When an anatase TiO2 supercell of 12 formula units containing 4 Sb substituted for Ti and 1 Ti vacancy (lowest arrangement found, stress-free, space group P1, the ideal anatase cell's axes a ≤ b) is calculated with DFT-PBEsol (remark: not checked against measurements), the a-axis length is 3.850 Å, the lattice parameter b is 3.867 Å, the c lattice parameter is 9.665 Å, the cell volume per formula unit is 35.97 Å^3 and the maximum deviation from 90° of the angles between lattice vectors is 0.4 °.